Calculated properties

DFT-LDA gives wurtzite-structure AlN with 6.25% cation-site occupancy by silicon and 2.08% charge-compensating metal-site vacancies ((0001) film at +2% biaxial strain, one quasi-random Al44Si3N48 cell, lowest unconstrained path found for polarization reversal in 48 formula units) (remark: not checked against measurements) an activation barrier for ferroelectric switching of 65.1 meV per formula unit.

r²SCAN gives the O-P pair (interstitial O and P on Ru's site) in Ru (P63/mmc) (96-site supercell, 2.98 Å apart, sharing 3 host neighbours, O beside 4 Ru) an off-center displacement of P of 0.18 Å.

ωB97M-V/SMD//B3LYP-D4 with 12 explicit outer waters predicts that the aqueous equilibrium [Sn(CH3N5)(OH)(H2O)2]⁺ + CH2N5⁻ ⇌ [Sn(CH2N5)(CH3N5)(OH)] + 2 H2O (ligand, in any protonation state: 5-aminotetrazolate) (remark: this method missed its lab check; the method's mean absolute error on like measurements is 2.5 log units) has a log10 K_assoc at T = 25 °C of 5.4 and a standard Gibbs energy of reaction (ΔrG°) at 25 °C of -30.5 kJ mol⁻¹.

RPBE//rev-vdW-DF2 gives RuCl2(CO)3* → RuCl(CO)3* + Cl* on CsCl-type RuSi(110), Ru/Si termination, 16.5 Ru per nm² precoverage (0.97 nm² cell) (remark: the program warned about an electronic state; no saddle, as the path falls straight to the products; further bonds break past the saddle) a top of the proposed energy profile, with the gas-phase reactant as the zero of energy of -3.66 eV.

DD-RSH-CAM predicts that Rh substituting for Zn (RhZn) in ordered Mg0.125Zn0.875Se (F-43m) (an ordered alloy, on the 4b site with 4 Se neighbours at a mean 2.47 Å) has an emission bandwidth at 300 K for hole capture by a center of charge -1 of 0.30 eV.

r²SCAN predicts that As on Si's site next to Zr on Si's site in alpha-quartz SiO2 (P3221) (in its lowest form at each charge) (remark: not checked against measurements) has a V_rel (q = +1, EF = VBM) of 17.0 Å^3, a relaxation volume in charge state +1 with the Fermi level at the conduction band minimum of 31.9 Å^3, a change in formation energy per unit tensile biaxial strain in the (001) plane for charge state +1 with the Fermi level at the valence band maximum of -61 meV/%, a strain sensitivity of the defect formation energy under [100] uniaxial tensile stress, signed minimum over orientations (q = +1, Fermi level at VBM) of -62 meV/% and a formation energy change per unit tensile strain under [100] uniaxial stress, highest value over orientations, q = +1, EF at the valence band maximum of 43 meV/%.

HSE06 on r2SCAN geometries predicts that a Ga atom (bonded to 4 O; to 5 O without the defect; 2.32 Å from the defect) at an O vacancy (charge +2; the missing O was bonded to 3 Ga; nearest metals Ga at 2.3 Å, Ga at 2.3 Å, Ga at 2.9 Å, Ga at 3.0 Å and Zn at 3.3 Å) in amorphous Ga-Zn oxide (Ga:Zn = 5:1) (remark: such values missed their lab check; a learned potential made the glass; includes a lasting rearrangement of the glass) has a ⁷¹Ga QCC (C_Q) of -24.5 MHz.

DD-PBE0 on HSE06 geometries gives the Ge–Ti complex (GeAl–TiAl) in AlN (charge -1, spin 1/2, about Cs symmetry, nucleus: Ti with 4 N at 1.88 to 2.20 Å and 1 Ge at 2.62 Å, part of the defect and with the most spin) (remark: not checked against measurements) a ⁴⁷Ti QCC of -19.4 MHz.

PBEsol ΔSCF on r2SCAN+rVV10 geometries gives a surface Cu atom (bonded to 9 Cu, and to Si and Br of the adsorbate; 0.1 Å above the adsorbate-free surface's top heavy atom) beside reacted SiH2Br2 (split into BrH2Si (on Cu) and Br (on Cu)) on bare Cu(111) (coverage 1.14 per nm²) (remark: its lab check passed, but had no case like this; other products may be lower) a Cu 2p3/2 core-level binding energy relative to EF (calibrated against one experimental peak) of 932.81 eV and a Cu 2p3/2 binding energy shift relative to the substrate peak of 0.00 eV.

LAK on r2SCAN geometries gives an In atom (bonded to 6 O; 2.84 Å from the defect) at interstitial H (charge +1; as a hydroxyl; nearest metals Zn at 2.4 Å, Ga at 2.5 Å, Ga at 2.5 Å, In at 2.7 Å and In at 2.8 Å) in amorphous indium gallium zinc oxide with an atomic ratio of In:Ga:Zn = 1:4:1 (remark: such values missed their lab check, which had only other elements; a learned potential made the glass) a C_Q (e²qQ/h) of ¹¹⁵In of -215 MHz.

r2SCAN+rVV10 predicts that a top Pb atom (originally bonded to 7 F) carrying 1 CO on β-PbF2 (111) facet (1.35 nm² cell) (remark: a state may be metastable) has a Bader partial charge on the lead atom of 1.52 e, a combined Bader charge of the ligands of -0.03 e, a Pb atom outward displacement of 0.94 Å, a bond length from the Pb atom to its nearest bonded surface atom of 2.31 Å and a number of unbroken bonds between the Pb atom and the surface of 3.

r2SCAN+rVV10 predicts that the band of the in-plane vibration of H bonded to three Mo (mixed with the up-and-down vibration of H bonded to three Mo; 2 modes per cell) at the reacting site after the step NH2* → NH* + H* (earlier: NH2 is adsorbed alone) on pristine Mo(110) slab (1.1 nm² cell) (remark: such values missed their lab check in r2SCAN+rVV10; the product may have lower forms) has an intensity-weighted band centre (harmonic) of 788 cm⁻¹ and a harmonic frequency with H replaced by D of 557 cm⁻¹.

transition-state theory with Eckart tunneling on CCSD(T)//ωB97X-D3(BJ) predicts that the gas-phase protolysis TiCp(OH)2Cl + H2O → TiCp(OH)3 + HCl (remark: the same calculation in ωB97M-V missed its lab check on rates; its basis overbinds saddles with such heavy atoms, so the barrier is probably too low) has a decadic logarithm of the reaction rate constant in cm³ per molecule per second at 100 °C in the high-pressure limit of -19.0, a decadic logarithm of the reaction rate constant in cm³ per molecule per second at 200 °C in the high-pressure limit of -18.1, a decadic logarithm of the reaction rate constant in cm³ per molecule per second at 300 °C in the high-pressure limit of -17.5 and a decadic logarithm of the reaction rate constant in cm³ per molecule per second at 400 °C in the high-pressure limit of -17.0.

PBEsol on HSE06 geometries gives the C–S complex (CO–SO) in monoclinic HfO2 (P21/c) (charge +1, spin 1/2, on the O site with 3 Hf at a mean 2.08 Å and the O site with 3 Hf at a mean 2.08 Å, about C1 symmetry, nucleus: C with 1 S at 1.72 Å and 3 Hf at 2.20 to 2.37 Å, part of the defect and with the most spin) a ¹³C Fermi contact term a of 42.1 MHz, a dipolar ¹³C hyperfine coupling constant T (A∥ = a_iso + 2T) of 49.7 MHz and a Voronoi spin population of the atom of 0.552 electrons.

LAK on r2SCAN geometries predicts that a Ga atom (bonded to 4 O; 3.54 Å from the defect) at interstitial H (charge -1; as a hydroxyl; nearest metals Ga at 2.4 Å, Ga at 2.6 Å, Ga at 2.6 Å, Zn at 2.7 Å and Zn at 2.8 Å) in amorphous indium gallium zinc oxide with an atomic ratio of In:Ga:Zn = 1:1:4 (remark: such values missed their lab check; a learned potential made the glass; it may ionize in a larger cell; metals trap two of the electrons, and in HSE06 such forms are almost never as stable as charge +1; includes a lasting rearrangement of the glass; the sign means little, as η is near 1) has a ⁷¹Ga QCC (C_Q) of 10.0 MHz.

RPBE//rev-vdW-DF2 gives Si3H8* → SiH3SiH2SiH2* + H* on Br-precovered, Si-terminated tetragonal MoSi2(112) (6.5 Br/nm²) (1.24 nm² cell) (remark: the surface itself rearranges; the layer rearranges into a higher form than its reference, and a lower one may exist; the layer has a lower arrangement that the search missed) a reverse barrier height, Eb,rev, from products at infinite separation on the surface of 1.09 eV.

harmonic transition-state theory on RPBE//rev-vdW-DF2 predicts that the reaction Pt(CH3)2(CO)2* → Pt(CH3)(CO)2* + CH3* on Si-terminated PtSi(011) (axes b < a < c) precovered with 3.8 N(CH3)2 per nm² (1.58 nm² cell) (remark: may be too fast, as any rise to the separated fragments isn't counted) has a log10 of the reactive uptake coefficient at 300 °C, excluding site blocking by the layer of -23.9.

r²SCAN predicts that a Zn atom (bonded to 4 O and 1 H; to 4 O without the defect; 1.30 Å from the defect) at an O vacancy holding one H (charge -1; as H on metal; the missing O was bonded to 1 Ga and 2 Zn; nearest metals Zn at 1.3 Å, Zn at 2.0 Å, Ga at 2.7 Å, Ga at 3.2 Å and Ga at 3.4 Å) in a-GaZnO (Ga:Zn = 1:2) (remark: not checked against measurements; a learned potential made the glass; metals trap two of the electrons, and in HSE06 such forms are almost never as stable as charge +1; without the cell's charged background, about 0.2 eV higher per unit of positive charge; with the core hole its sign may differ) has a Zn 1s binding energy shift without final-state effects, relative to the Zn average in the defect-free film of 0.08 eV and a Zn 1s BE shift (initial state only, same atom, defective minus pristine) of 0.37 eV.

HSE gives near-interfacial O_i defect in an a-HfO2/a-InGaZn4O7 stack (0.5 Å into the amorphous InGaZn4O7 from interface 1, bonded to 2 O at charge +2, bonded to 2 Hf + 1 Zn at charge -2) (remark: one site in one model; its depth differs with its charge) a spin-only total magnetic moment of the supercell, charge state +1 of 1 μB, a shortest bond length of the O atom, to O, charge state +1 of 1.432 Å, an IAO partial charge on O (charge state +1) of -0.49 e and a Hirshfeld spin population of the most spin-polarized atom, O, charge state +1 of 0.61 μB.

rev-vdW-DF2 on r2SCAN+rVV10 geometries predicts that one Br atom on free-standing monolayer 1H-WS2 with two S vacancies, one in each face and as close as they can be (at the transition state for passing through) (remark: bonds of the sheet break open; new bonds form within the sheet; an electronic state is unsure) has a M_tot (spin) of 1 μB.

r²SCAN predicts that a Ga atom (bonded to 4 O; 3.50 Å from the defect) at interstitial H (charge -1; as a hydroxyl; nearest metals Ga at 2.4 Å, Ga at 2.4 Å, Ga at 2.9 Å, Ga at 3.3 Å and Ga at 3.4 Å) in Ga2O3 with an amorphous structure (remark: not checked against measurements; a learned potential made the glass; metals trap two of the electrons; includes a lasting rearrangement of the glass; without the cell's charged background, about 0.2 eV higher per unit of positive charge; with the core hole its sign may differ) has a Ga 1s binding energy shift without final-state effects, relative to the Ga average in the defect-free film of -0.15 eV and a Ga 1s BE shift (initial state only, same atom, defective minus pristine) of 0.08 eV.

r²SCAN predicts that Ni-site Mo at the coincidence interface of NiAl(110) on O-terminated α-quartz SiO2(0001) (substituting for Ni 1.3 Å from the interface plane, one solute atom per 1.74 nm², matched at 15:8 surface cells, rotated by 30°, SiO2 strained by 2.9% and 0.8%) (remark: not checked against measurements; an idealized interface, with no sites tried inside the SiO2; the partner has distorted) has an E_seg vs. substitutional solute in bulk NiAl (E_seg < 0: segregation favored) of -0.62 eV.

rev-vdW-DF2//r2SCAN+rVV10 predicts that the reaction Zn* + F* + HCl(g) → ZnCl* + HF(g) at a top Zn atom (originally bonded to 5 F) on ZnF2 surface with (101) orientation (1.32 nm² cell) (remark: not checked against measurements) has an energy change on ligand uptake of -0.39 eV.

RPBE//rev-vdW-DF2 predicts that the reaction Si2H6* → 2 SiH3* on Si-terminated CoSi2(111) precovered with 2.7 (Cp) per nm² (1.49 nm² cell) (remark: the barrier may be far too high, as the path may not begin at the reactant's lowest pose; the layer rearranges into a higher form than its reference, and a lower one may exist; the search may have missed a lower arrangement of the layer; the clean surface's cell may differ in width) has a transition-state destabilization relative to the clean surface, both energies referenced to the gas (positive = less stable) of 0.80 eV.